Fe$_{7}$MnCa$_{3}$Sr$_{5}$O$_{24}$ in Cm, No. 8 was studied in r2SCAN+U, where its μ_Mn equals 2.82 μB.
Within r2SCAN+U, Pu$_{3}$BiK$_{4}$O$_{12}$ in P$\bar{1}$, No. 2 is found to have a convex hull distance ΔE$_{hull}$ of 33 meV per atom and a D$_{calc}$ of 6.81 g/cm³.